Calculated properties

At the HSE06 on r²SCAN geometries level, a Zn atom (bonded to 4 O; 3.09 Å from the defect) at interstitial H (charge -1; as H on metal; nearest metals Zn at 1.6 Å, Zn at 1.7 Å, Zn at 3.1 Å, Zn at 3.5 Å and Ga at 3.5 Å) in amorphous ternary oxide containing gallium and zinc in a mole ratio of 1 to 5 (remark: such values missed their lab check; a learned potential made the glass; usually not the lowest form at this charge; includes a lasting rearrangement of the glass) shows a quadrupole coupling C_Q of ⁶⁷Zn of -17.6 MHz.
At the HSE06 on r²SCAN geometries level, a Zn atom (bonded to 5 O; 3.27 Å from the defect) at an O vacancy holding one H (charge -1; as H on metal; the missing O was bonded to 2 In and 1 Ga; nearest metals Ga at 2.0 Å, In at 2.4 Å, In at 2.4 Å, Zn at 3.1 Å and Ga at 3.1 Å) in amorphous In-Ga-Zn oxide (In:Ga:Zn = 2:1:3) (remark: such values missed their lab check; a learned potential made the glass; it may ionize in a larger cell; metals trap two of the electrons, and in HSE06 such forms are almost never as stable as charge +1; includes a lasting rearrangement of the glass) shows a quadrupole coupling C_Q of ⁶⁷Zn of 19.7 MHz.
According to LAK on r²SCAN geometries, a Zn atom (bonded to 3 O; to 4 O without the defect; 1.58 Å from the defect) at an O vacancy (charge 0; the missing O was bonded to 2 Ga and 2 Zn; nearest metals Ga at 1.5 Å, Zn at 1.6 Å, Zn at 2.3 Å, Ga at 2.7 Å and Ga at 3.5 Å) in amorphous InGaZnO_x (In/Ga/Zn molar ratio 1/3/6) (remark: such values missed their lab check; a learned potential made the glass) has a quadrupole coupling C_Q of ⁶⁷Zn of 22.9 MHz.
At the LAK on r²SCAN geometries level, a Zn atom (neighbours O at 1.87, 1.96, 2.04, 2.07 and 2.45 Å; nearest metal Zn at 2.74 Å; 3.59 Å from the defect) at interstitial H (charge +1; as a hydroxyl; nearest metals Zn at 2.2 Å, Zn at 2.3 Å, Zn at 2.4 Å, Zn at 2.5 Å and Zn at 2.6 Å) in amorphous ternary oxide containing indium and zinc in a mole ratio of 1 to 5 (remark: such values missed their lab check; a learned potential made the glass) shows a quadrupole coupling C_Q of ⁶⁷Zn of -28.0 MHz and a field-gradient asymmetry η of 0.12.
According to r2SCAN, a Zn atom (bonded to 4 O; to 5 O without the defect; 2.42 Å from the defect) at an O vacancy (charge 0; the missing O was bonded to 3 In and 2 Zn; nearest metals Zn at 1.6 Å, In at 1.9 Å, In at 2.4 Å, Zn at 2.4 Å and In at 2.7 Å) in amorphous ternary oxide containing indium and zinc in a mole ratio of 1 to 2 (remark: such values missed their lab check; a learned potential made the glass; includes a lasting rearrangement of the glass) has a quadrupole coupling C_Q of ⁶⁷Zn of 17.8 MHz and a field-gradient asymmetry η of 0.80.